Calculations on U2NiZnSn2 (P-6m2) (+2% biaxial strain in the (0001) plane) with HSE (remark: doubtful: the result may have an error that comes from the set-up or the analysis) yield a maximum local spin moment of 2.396 Bohr magnetons.
With SevenNet-l3i5 (machine-learned potential), we obtain for Al3P2As (Immm, No. 71) (remark: without LO-TO splitting) a maximum zone-center phonon frequency (no LO-TO splitting) of 299 1/cm.
With rVV10, we obtain for C14H12CoN2O10 (P-1, No. 2) (external pressure of 4 GPa) (remark: doubtful: it relaxed to a cell whose proportions differ from the given one's by over 8%) a maximum local spin moment of 0.496 Bohr magnetons.
With optB86b-vdW, we obtain for KRuO3 (P2_1/c, No. 14) (remark: doubtful) a magnetization M of 0.05 μ_B/atom.
Calculations on ordered SrHf0.5Zr0.5P2 (Cmmm, No. 65) (ordered P2/m structure with 62% unlike-atom pairs) with GGA-PBEsol yield a calculated bandgap of 0.00 eV.
Calculations on Mo4V5CrCo2 (C2/m) with r²SCAN yield a mean distance between the vanadium site and the 6 closest atoms of 2.410 angstrom.
With rVV10, we obtain for PdNb2Se6 (C2/m) (-1.5% biaxial strain in the (100) plane) a volume per atom of 22.5 Å3/atom.
Calculations on Mg6SnO8 (Fm-3m, No. 225) with rigid-ion Morse (force field) yield a volume per atom of 10.6 Å3/atom.
With SevenNet-0 (machine-learned potential), we obtain for ordered MgAu5Al0.5Ga0.5 (P-4m2, No. 115) (remark: without LO-TO splitting) a maximum zone-center phonon frequency (no LO-TO splitting) of 217 1/cm.
Calculations on VMnCoPd (Pmmm) (on the lattice of VMnCoNi) with DFT-LDA yield an element-resolved orbital moment for the most magnetic element of 0.015 Bohr magnetons.
Calculations on Al3As2Se (P-3m1, No. 164) with RPA@r2SCAN yield an enthalpy of formation of -0.48 eV per atom.
Calculations on TiO2(B) (uniaxial strain ∥ [100]: +1%, transverse dimensions constant) with GGA-PBEsol yield an energy difference ΔE with respect to the unstrained lattice of 0.887 meV/atom and a stress along the uniaxial loading direction (positive for tension) of 2.868 GPa.
With GGA-PBEsol, we obtain for Cr3Si-type V3Ge a lowest optical phonon frequency at Γ (imaginary shown as negative) of 129.6 1/cm.
Calculations on IrPbTe4 (P2/m, No. 10) with r2SCAN+rVV10 yield a Debye temperature from elastic wave velocities of 196.8 K.
With HSE, we obtain for SrMg3PbN4 (Cm, No. 8) (+1.5% strain applied along the [001] axis) a calculated bandgap of 1.34 eV.
With GGA-PBEsol, we obtain for BaAgPO4 (P-42c) a volume per atom of 19.2 Å3/atom.